Within DFT-HSE06, an Au–Ga defect pair (Au_Si–Ga_Si) in Si (0 charge state, spin-1, near-C_3v symmetry) (remark: the ground state is unsure) is found to have a spin population summed over all Au atoms of 0.34 electrons, a spin population summed over all Ga atoms of 0.02 electrons and a spin population summed over all Si atoms of 1.64 electrons.